DFT results

Compound, Space group, System, Theory, Energy of substitution [eV]
Nb6WCN6, Cm, "P substituting for N (site 3 of 6), 1 in 12", PBEsol, 2.7